Calculations on the gas-phase abstraction reaction of IrH(PF3)4 with NH2 to give Ir(PF3)4 and NH3 with ωB97X-D3(BJ) yield a partial atomic charge (Hirshfeld) on Ir in product 1 of -0.24 e, a N–H internuclear separation for the new bond in the second-listed product of 1.01 angstrom, a Mayer bond order of the new N-H bond in the second product of 1.00 and a Hirshfeld charge on N in the second product of -0.33 e.